According to PET-MAD-S 1.6 (machine-learned potential), Cd2InSbS4Br2 (space group Cm) (remark: doubtful: the cell and its end members may not have kept one structure) has an energy of mixing from CdSbS2Br and CdInS2Br in the C2/m structure of 42.91 meV/atom.